DFT results

Formula & Space group & Case & Functional & Result \\
\hline
Ru4NbTaTi2 & P4/mmm, #123 & superlattice period 1 + 1 & DFT-PBEsol & density of states within about 0.4 eV of the Fermi level 0.712 states/eV per atom \\
Ti2V2Si3Pd & Pmmm, #47 & - & DFT-PBEsol & energy of formation -0.54 eV/atom \\